Computed values

Compound  Symmetry  System  Theory  Remark  Result
aluminum nitride  -  nitrogen vacancy defect paired with a germanium atom occupying an aluminum lattice site ($\mathrm{Vac_{N}}$–$\mathrm{Ge_{Al}}$), net spin 0 μB at charge -2 and 1 μB at charge -3  HSE06  such energies were too low in their lab check  vertical excitation energy from the defect level to the CBM, initial charge state -3 1.62 eV; vertical optical emission energy, defect to valence band, charge -3 before capture 3.98 eV
HfZrO4  Pc  F on O's site next to interstitial H, on the O site with 1 Hf + 2 Zr neighbours at a mean 2.11 Å, net spin 0 μB at charge 0 and 1 μB at charge -1  r²SCAN  one charge is never the lowest (negative U); such energies were too low in their lab check  vertical excitation energy from the defect level to the CBM, initial charge state -1 1.09 eV